Computed values

compound  space group  system  theory  remark  result
Y2VAu3  R-3m  -  r2SCAN meta-GGA  -  volume per atom 20.8 Å3/atom
ZrSnS4  P-3m1  1 + 1 superlattice  DFT-LDA  -  volume per atom 21.3 Å3/atom
KIrSe2  R-3m  -  PBEsol on HSE06 bands+SOC  -  orientation-averaged electron mobility at 300 K 181.1 cm² V⁻¹ s⁻¹; electron mobility perpendicular to the c axis at 300 K 225.3 cm² V⁻¹ s⁻¹; 300 K electron mobility along the crystallographic c-axis 92.73 cm² V⁻¹ s⁻¹; hole mobility μh at 300 K (averaged over directions) 21.22 cm² V⁻¹ s⁻¹; hole drift mobility μp (⊥ c, T = 300 K) 27.64 cm² V⁻¹ s⁻¹; hole mobility along the c axis at 300 K 8.381 cm² V⁻¹ s⁻¹
ordered LaAlSe0.5S1.5  Pm  -  AM05  doubtful: the cell and its end members may not have kept one structure  enthalpy of mixing ΔH_mix from the Pmn21 end members LaAlSe2 and LaAlS2 6.544 meV/atom
Sn2SiGe2  Cm  -  DFT (PBEsol)  -  mean density of states in a window of roughly ±0.2 eV centred on EF 0.069 states/eV per atom; Voigt–Reuss–Hill shear modulus 34.34 GPa; polycrystalline Young's modulus (Hill) 85.80 GPa; Poisson's ratio (Voigt–Reuss–Hill average) 0.249; empirically estimated Vickers hardness 5.186 GPa; longitudinal wave speed cL in a polycrystal 4.473 km/s
Ca6Mg2C  Fm-3m  -  r2SCAN meta-GGA  -  crystal density 1.710 g/cm³; average nearest-neighbour interatomic distance 2.761 angstrom; length of lattice vector a 10.54 angstrom; avg. NN distance at the C site (6 neighbors) 2.484 angstrom
LaAlSb2S6  R3m  -  HSE06+D3(BJ)  -  CBM effective mass 0.34 mₑ
ZrTi2InB  P4/mmm  -  HSE06 hybrid DFT  -  mean density of states in a window of roughly ±0.2 eV centred on EF 0.485 states/eV per atom; Voigt–Reuss–Hill shear modulus 100.7 GPa; polycrystalline Young's modulus (Hill) 241.4 GPa; elastic stiffness constant C11 301.5 GPa; elastic stiffness constant C12 60.84 GPa; elastic stiffness constant C13 39.89 GPa